Calculated properties

[r2SCAN+rVV10] Si20.8Ca13.5La4.2O61.5 glass (remark: a learned potential made the glass): optical relative permittivity ε_opt = 2.79, relative permittivity εr (static) = 9.50